At the HSE (32% exact exchange) with Kumagai-Oba charge correction level, the O dopant in Al25Ga23N48 shows a (+/−) depth of 0.273 eV and a correlation energy U of -0.261 eV.

At the r2SCAN+rVV10 level, tetragonal AgAcTe2 in P-42_1m, No. 113 shows a formation energy of -1.14 eV/atom.

At the r2SCAN+rVV10 level, a (10-12)-oriented surface of SnZr2C MAX phase shows a work function of 3.42 eV.

According to HSE06+D3, trigonal ThZnN2 in P3m1, No. 156 has a theoretical least direct gap of 3.37 eV, a density of 8.97 g/cm³ and an energy above competing phases of 91 meV/atom.

At the r2SCAN+rVV10 level, monoclinic Cd2P2O7 in C2/m, No. 12 shows a formation energy of -2.16 eV/atom.

At the HSE06 defect energies in mass action level, 4H-SiC, doped with 10^19.9 cm⁻³ Al, grown at 1900 °C with anion share 1 shows a log10 of the holes per cm³ of 18.78, a log10 of the compensating charge per cm³ of 16.62 and a supersaturation of -0.0377 eV.

According to r2SCAN+rVV10, monoclinic SrB4N4Te in P2_1/m, No. 11 has a volume of 14.9 Å³/atom.

At the r²SCAN level, monoclinic Pb2TlBr4Cl3 in C2/m, No. 12 shows an electronic permittivity by r2SCAN of 4.95.